Calculated properties

solid Mo(C4H7)(C5H5)(CO)2 (C4H7 has SMILES C=C([CH2-])C), molecular crystal, space group P21/c, 4 formula units per primitive cell, hypothetical packing copied from the Cr analogue by r²SCAN+rVV10//rev-vdW-DF2 (remark: the same calculation in rev-vdW-DF2 missed its lab check on differences between like compounds) → subl. enthalpy (298 K) 101.3 kJ mol⁻¹